Formula, Space group, Case, Method, Thermopower S with 1e+18 carriers/cm³ at 900 K [μV/K], Thermopower S with 1e+19 carriers/cm³ at 900 K [μV/K], Thermopower S with 1e+20 carriers/cm³ at 900 K [μV/K]
magnesium hafnium oxide Mg2HfO4, "Fd-3m, #227", electrons as charge carriers, HSE06 with spin–orbit coupling, -516, -320, -141
KBe2B3O7, "C2/c, #15", electrons as charge carriers, r2SCAN with spin–orbit coupling, -567, -370, -183